ordered Hf0.5Ti0.5O2 in P-4m2, no. 115, at the lattice parameters of HfZrO4
functional: DFT-PBE
hole mass (harmonic mean over directions): 1.483 m_e

ordered Hf0.25Ti0.75O2 in P2, no. 3
functional: DFT-r2SCAN
hole mass (harmonic mean over directions): 1.500 m_e

BiSi2NbO8 in I-4m2, +2.25% uniaxial strain along [001]
functional: DFT-PBE
hole mass (harmonic mean over directions): 0.561 m_e
energy relative to the unstrained cell: 6.055 meV/atom
uniaxial stress, positive in tension: 7.282 GPa

ordered In0.25Ga0.75Se in Cm, no. 8
functional: PBE+D3(BJ)
hole mass (harmonic mean over directions): 0.173 m_e